{"compound": "pristine rhodium (111) substrate", "system": "surface Rh atom (bonded to 9 Rh, and to O and C of the adsorbate; level with the adsorbate-free surface's top heavy atom) beside reacted W(CO)6 (split into C4O4W (on Rh) and 2 × CO (on Rh)), adsorbed at an areal density of 1.01/nm²", "method": "r2SCAN+rVV10", "remark": "other products may be lower", "minimum Rh–Rh bond length [Å]": 2.63, "largest bond length d(Rh–Rh) [Å]": 2.73, "Rh–O(ads) bond length [Å]": 2.18, "Rh–C(ads) bond length [Å]": 2.39}